First-principles data

We ran Tersoff (force field) on Si5C3 [P-43m] ((001) biaxial strain, ε = +1.5%) and found that its lowest optical phonon at the zone centre (negative if imaginary) is 291.6 cm⁻¹.